{"formula": "Hf3In2C2", "sg": "P-3m1, #164", "xc": "DFT-PBEsol", "density [g/cm³]": 10.98, "energy above competing phases [meV/atom]": 27, "states at Fermi level [per eV per atom]": 0.36}
{"formula": "CsSnP3", "sg": "R-3m, #166", "xc": "DFT-HSE06", "calculated least direct gap [eV]": 1.92, "calculated band gap with spin-orbit coupling [eV]": 1.89}
{"formula": "Cs3ScTe3", "sg": "P-1, #2", "xc": "r2SCAN+rVV10", "volume [Å³/atom]": 46.9}
{"formula": "Sc4Al2O9", "sg": "P-3c1, #165", "xc": "DFT-r2SCAN", "calculated least direct gap [eV]": 4.94}
{"formula": "Tl2CdGeTe4", "sg": "I-42m, #121", "case": "(110) slab", "xc": "r2SCAN+rVV10", "ionization energy [eV]": 4.48}
{"formula": "As3Se4", "sg": "C2/m, #12", "xc": "r2SCAN+D4", "volume [Å³/atom]": 23.3}
{"formula": "AgTaS3", "sg": "Pnma, #62", "xc": "DFT-HSE06", "calculated band gap [eV]": 1.34}
{"formula": "B2O3 (boron trioxide)", "sg": "P-6, #174", "case": "no spin", "xc": "DFT-r2SCAN", "calculated least direct gap [eV]": 6.68}
{"formula": "AlNbO3", "sg": "P-6m2, #187", "xc": "TASK", "calculated excess of the least direct gap over the band gap in TASK [eV]": 0.28}
{"formula": "Li2PrNdTe4", "sg": "P2/m", "xc": "DFT-r2SCAN", "bulk modulus [GPa]": 34}
{"formula": "Cd2BeO3", "sg": "Cmc21, #36", "xc": "DFT-HSE06", "net moment [μB/atom]": 0.00}
{"formula": "CsSc2O2N", "sg": "P-3m1, #164", "case": "(0001) slab", "xc": "r2SCAN+rVV10", "remark": "may be polar", "surface energy [J/m2]": 2.07}
{"formula": "Sc4P3", "sg": "R-3m", "case": "(01-15) surface", "xc": "DFT-r2SCAN", "work function [eV]": 3.54}
{"formula": "Ba3Ni2O6", "sg": "I4/mmm", "xc": "DFT-r2SCAN", "calculated band gap [eV]": 0.00}
{"formula": "BaLaPd4Si4", "sg": "P4/mmm, #123", "case": "(001) slab", "xc": "DFT-r2SCAN", "surface energy [J/m2]": 0.86}
{"formula": "CsPt5SnTe2", "sg": "Cmmm, #65", "xc": "DFT-r2SCAN", "bulk modulus [GPa]": 48}
{"formula": "ZrAu2", "sg": "I4/mmm, #139", "case": "no spin", "xc": "DFT-r2SCAN", "density [g/cm³]": 14.33, "cohesive energy [eV/atom]": 4.81, "states at Fermi level [per eV per atom]": 0.598}
{"formula": "Rb3Au", "sg": "Cmcm, #63", "xc": "r2SCAN+rVV10", "density [g/cm³]": 3.51, "energy above competing phases [meV/atom]": 27, "cohesive energy [eV/atom]": 1.69, "states at Fermi level [per eV per atom]": 0.44}
{"formula": "LaDyO2Cl2", "sg": "P4/nmm, #129", "case": "(105) slab", "xc": "r2SCAN+rVV10", "surface energy [J/m2]": 0.81}
{"formula": "LuY3Ti4O14", "sg": "C2/c", "xc": "DFT-r2SCAN", "bulk modulus [GPa]": 204}
{"formula": "SnB6", "sg": "P-3m1, #164", "xc": "DFT-r2SCAN", "volume [Å³/atom]": 11.3}
{"formula": "Cs2AsTe3", "sg": "P21/c", "xc": "G0W0 with spin-orbit coupling", "calculated band gap [eV]": 1.74}
{"formula": "InW2O6", "sg": "Ima2", "xc": "DFT-r2SCAN", "volume [Å³/atom]": 15.3}
{"formula": "HgV2O6", "sg": "C2/m", "xc": "r2SCAN+U", "density [g/cm³]": 5.84, "energy above competing phases [meV/atom]": -13}
{"formula": "Cr3Ta9S16", "sg": "P-3m1", "xc": "DFT-r2SCAN", "density [g/cm³]": 7.84, "energy above competing phases [meV/atom]": 60, "cohesive energy [eV/atom]": 5.76, "states at Fermi level [per eV per atom]": 0.25}
{"formula": "ScAl2Te4", "sg": "R-3m, #166", "case": "(0001) slab", "xc": "r2SCAN+rVV10", "surface energy [J/m2]": 0.13}
{"formula": "Bi16NiTi15O56", "sg": "C2, #5", "xc": "DFT-r2SCAN", "energy of formation [eV/atom]": -2.33}
{"formula": "ZnGaAlGeN4", "sg": "I-4, #82", "xc": "DFT-HSE06", "energy of formation [eV/atom]": -0.64}
{"formula": "CdSnAs2", "sg": "R3m", "xc": "r2SCAN+rVV10", "bulk modulus [GPa]": 55}
{"formula": "TlW2O6", "sg": "Cmmm", "xc": "DFT-r2SCAN", "net moment [μB/atom]": 0.00}
{"formula": "RbCu2TaTe4", "sg": "Ama2, #40", "xc": "r2SCAN+rVV10", "volume [Å³/atom]": 30.9}
{"formula": "NiPdTe3", "sg": "P63mc", "xc": "r2SCAN+rVV10", "energy of formation [eV/atom]": -0.26}